Simulation summary

With r²SCAN + T-matrix and Boltzmann transport, we obtain for Nb on C's site in 3C-SiC [F-43m] (charge +3, Nb relaxed off the site, like an interstitial beside a vacancy, no free-carrier scattering, 1e20 defects/cm³) (remark: this method missed its lab check on dopants that give free carriers; the defect's scattering is probably a little low; may not be converged in the phonon mesh) a lattice thermal conductivity at 200 K of 212 W/(m K), a lattice thermal conductivity at 400 K of 128 W/(m K) and a lattice thermal conductivity at 600 K of 95.6 W/(m K).